First-principles data

Pb3ZrTi2O9 (space group Cmmm, #65) (pressurized to 4 GPa) was studied in DFT-PBEsol, where its volume equals 12.5 Å³ per atom.
Within MACE-MPA-0 (machine-learned potential), Hf5ZrN6 (space group P4/mmm, #123) is found to have a shear modulus (Hill average) of 127.0 GPa, a Young's modulus (Hill average) of 330.5 GPa, an elastic constant C11 of 436.6 GPa, an elastic constant C12 of 226.6 GPa, an elastic constant C13 of 164.2 GPa and an elastic constant C33 of 505.9 GPa.
LiMnS2 (space group C2/m, #12) was studied in DFT-PBEsol (remark: not the ground state), where its density equals 3.584 g/cm³, its mean distance to the nearest neighbour equals 2.366 Å, its lattice constant a equals 5.899 Å, its lattice constant b equals 3.396 Å, its lattice constant c equals 5.828 Å and its β of the conventional cell equals 91.20 °.
GaAl2As3 (space group I-4m2, #119) was studied in DFT-PBEsol, where its electron effective mass equals 0.09 electron masses.